Task: estimate the DFT (r2SCAN) result for monoclinic YbBeF4 (P21/c).
Answer: elastic constant (C11) 143 GPa, elastic constant (C12) 42.1 GPa, elastic constant (C13) 47.0 GPa, elastic constant (C22) 148 GPa, elastic constant (C23) 52.7 GPa and elastic constant (C33) 133 GPa

Q: What does DFT (r2SCAN) give for orthorhombic Ti3PdZn2 (Pmmm)?
A: The elastic constant (C44) is 93.4 GPa, the elastic constant (C55) is 33.4 GPa and the elastic constant (C66) is 96.4 GPa.

Task: estimate the DFT (r2SCAN) result for Sc7In3N2 (Cmmm).
Answer: elastic constant (C44) 71.9 GPa, elastic constant (C55) 83.9 GPa and elastic constant (C66) 54.0 GPa

Q: What does r2SCAN+U give for rhombohedral Cr2(SO4)3 (R-3)?
A: The elastic constant (C15) is 3.7 GPa.

Task: estimate the DFT (r2SCAN) result for orthorhombic Hf2BC (Cmcm).
Answer: elastic constant (C44) 148 GPa, elastic constant (C55) 209 GPa and elastic constant (C66) 164 GPa

Task: estimate the r2SCAN+U result for BaMgCrF7 (P21/c).
Answer: elastic constant (C46) -8.7 GPa

Q: What does r2SCAN+U give for triclinic CaMnP2O7 (P-1)?
A: The elastic constant (C44) is 39.4 GPa, the elastic constant (C55) is 53.5 GPa, the elastic constant (C66) is 44.4 GPa, the elastic constant (C14) is -1.6 GPa, the elastic constant (C15) is -20.0 GPa and the elastic constant (C16) is 1.2 GPa.

Q: What does r2SCAN+rVV10 give for orthorhombic Ba2SrPd (Immm)?
A: The elastic constant (C11) is 29.8 GPa, the elastic constant (C12) is 8.8 GPa, the elastic constant (C13) is 6.2 GPa, the elastic constant (C22) is 36.8 GPa, the elastic constant (C23) is 6.5 GPa and the elastic constant (C33) is 20.1 GPa.